Calculations on Sn4Te3Se in P2/c with r2SCAN+rVV10 yield a density ρ of 6.39 g/cm³, an E_hull (compound itself excluded from the hull) of 22 meV per atom, a cohesive energy E_c of 3.32 eV atom⁻¹ and a density of states at the Fermi level of 0.00 per eV per atom.